First-principles data

## W4CoP [P4/mcc]
MS2 results
remark: doubtful: it includes the strain energy of another functional's geometry
ΔE_f: -0.08 eV/atom

## B3AlP4 [P-4m2]
DFT (PBEsol) results
ΔE_f: -0.30 eV/atom

## orthorhombic CaVO3
PBE+U results
ΔE_f: -2.95 eV/atom

## Sn5Si3 [P3m1]
r2SCAN meta-GGA results
ΔE_f: 0.20 eV/atom

## ZnCdHgSe3 [P3m1]
PET-OMat-S (machine-learned potential) results
ΔE_f: -0.48 eV/atom

## CsCu3S2 [P-3m1]
DFT (PBE) results
ΔE_f: -0.56 eV/atom

## AuScSe2 [P3m1]
PW91 results
remark: doubtful: it relaxed to a cell whose proportions differ from the given one's by over 8%
ΔE_f: -0.94 eV/atom

## TaVSe5 [Pm]
r2SCAN meta-GGA results
remark: doubtful: it includes the strain energy of another functional's geometry
ΔE_f: -0.51 eV/atom

## Pb2SnGe [P-4m2]
r2SCAN meta-GGA results
ΔE_f: 0.19 eV/atom

## La2Pd2ZnSn [Pc]
DFT (PBEsol) results
ΔE_f: -0.72 eV/atom

## TaPO [C2/m]
DFT (PBEsol) results
ΔE_f: -1.27 eV/atom

## TiVW2N2 [C222]
r2SCAN meta-GGA results
ΔE_f: -0.72 eV/atom